According to PBEsol ΔSCF on r2SCAN+rVV10 geometries, a C atom (bonded to H, 2 C and Co; one of 5 alike) of intact adsorbed CoCp(CO)2 on dried amorphous SiO2, with strained, exposed Si and 1.4 free OH per nm² (coverage 0.69 per nm²) (remark: its lab check passed, but had no case like this; one small patch, and a learned potential made the glass; the surface is metastable, as it has a lower form; at best metastable, as a reacted form is lower) has a C 1s binding energy (referenced to the vacuum level of the adsorbate-free surface, calibrated to one measured line) of 291.77 eV. According to HSE06 ΔSCF on r2SCAN+rVV10 geometries, a C atom (bonded to 3 H and C; one of 9 alike) of intact adsorbed Ta(NtBu)(NEt2)3 on amorphous Al2O3 with 7.2 OH per nm² (coverage 0.45 per nm²) (remark: its lab check passed, but had no case like this; one small patch, and a learned potential made the glass; the surface is metastable, as it has a lower form; at best metastable, as a reacted form is lower) has a C 1s binding energy (referenced to the vacuum level of the adsorbate-free surface, calibrated to one measured line) of 289.48 eV.